the reaction NH3* → NH2* + H* on Mo(321) precovered with 7.2 Br per nm², 1.11 nm² cell by harmonic transition-state theory on r²SCAN+rVV10//rev-vdW-DF2 (remark: the same calculation in rev-vdW-DF2 missed its lab check on clean surfaces' barriers) -> log10 of the rate constant of the forward reaction in s⁻¹ at 200 °C 4.7, log10 of the rate constant of the forward reaction in s⁻¹ at 300 °C 6.1, log10 of the rate constant of the forward reaction in s⁻¹ at 400 °C 7.1, lg(k_rev/s⁻¹) at 300 °C, site-normalised, unit coverages -2.9
V_O near the interface of an amorphous Al2O3 layer on bixbyite In2O3(001), within a-Al2O3, 3.0 Å beyond interface 1, first shell of 3 Al by r2SCAN (remark: one site in one model; one charge is only metastable; the same calculation in HSE06 missed its lab check) -> thermodynamic charge transition level ε(+1/0) above the valence-band maximum of bixbyite In2O3 2.13 eV
hydroxylated (0001)-oriented α-Al2O3 slab with 5.1 singly coordinated and 5.1 bridging OH groups per nm², Zr atom (in C9H17N2Zr; bonded to 2 N and 5 C, and to O of the surface) of the adsorbed product of the step O-H* + ZrCp(NMe2)3 → O-Zr(C5H5)(NMe2)2* + HNMe2, surface concentration Γ = 0.73 nm⁻² by PBEsol ΔSCF on r²SCAN+rVV10 geometries (remark: not checked against measurements; the product may have lower forms; less sure for a transition metal in a compound) -> Zr 3d5/2 core-level shift (CLS) vs. gas-phase CpZr(NMe2)3 Zr bonded to 3 N and 5 C 1.35 eV
α-cristobalite SiO2(101) surface with 4.9 single silanol groups/nm², reaction O-GeF3* + H2O → O-GeF2(OH)* + HF (co-reactant's ligand exchange; following O-H* + GeF4 → O-GeF3* + HF; the grafted Ge is bonded to one O of the surface), in-plane supercell area of 1.63 nm² by HSE06-D3(BJ)//r²SCAN+rVV10 with a ωB97M-V cluster correction (remark: r2SCAN+rVV10 missed its lab check on barriers; a higher saddle may lie on the way) -> E(TS) − E(adsorbed reactants) 0.50 eV, ETS relative to the separated reactants -0.22 eV, E(TS) − E(adsorbed products) 0.44 eV, effective activation barrier E_eff (maximum height of any state above any preceding state, desorption included) 0.68 eV